First-principles data

gallium nitride, substitutional Cu on the Ga site, charge 0, spin 1, about Cs symmetry, nucleus: Ga with 4 N at 1.94 to 1.96 Å, 3.23 Å from the atom with the most spin by HSE06 hybrid DFT (remark: the isotropic part lacks core polarization) => A_iso(⁶⁹Ga) -20.2 MHz, dipolar hyperfine coupling T(⁶⁹Ga) (A∥ = A_iso + 2T) 1.17 MHz